Compound	System	Theory	Remark	⁶⁹Ga Fermi-contact hyperfine constant [MHz]	Principal hyperfine parameter Aii(⁶⁹Ga), smallest by absolute value [MHz]	Intermediate-magnitude principal component of the gallium-69 hyperfine interaction [MHz]	Largest-magnitude ⁶⁹Ga A-tensor principal component [MHz]
InGaZnO4 quenched into the amorphous state at 3 K ps⁻¹	Ga atom (neighbours O at 1.85, 1.87 and 1.87 Å; nearest metal Ga at 3.15 Å; 1.87 Å from the defect) with the most spin in its sphere at an O vacancy (charge +1; the missing O was bonded to 1 In, 1 Ga and 1 Zn; nearest metals Ga at 1.9 Å, In at 2.1 Å, Zn at 2.2 Å, Ga at 3.6 Å and Ga at 3.7 Å)	LAK on r²SCAN geometries	not checked against measurements; a learned potential made the glass; the isotropic part lacks core polarization; this form is never the stable one in HSE06	2531	2457	2458	2678